{"compound": "RbAlTi₃O₈", "space_group": "Cm, monoclinic", "method": "DFT (r2SCAN)", "hole mass 17° off the ab-plane normal [m_e]": 1.4, "hole effective mass along b [m_e]": 2.6, "hole effective mass at 17 degrees from the crystallographic a direction [m_e]": 2.9}
{"compound": "Al₅As₃S₃", "space_group": "Pmm2, orthorhombic", "method": "DFT (r2SCAN)", "a-axis hole effective mass [m_e]": 0.17, "c-axis hole effective mass [m_e]": 0.92}
{"compound": "KMgTiBr₆", "space_group": "Cc, monoclinic", "method": "r2SCAN+U+rVV10", "hole effective mass along b [m_e]": 4.8, "a-axis hole effective mass [m_e]": 15}
{"compound": "Ba₃Ti₃O₆(BO₃)₂", "space_group": "P6̄2m, hexagonal", "method": "DFT (r2SCAN)", "effective hole mass parallel to the ab plane [m_e]": 12, "c-axis hole effective mass [m_e]": 2.6}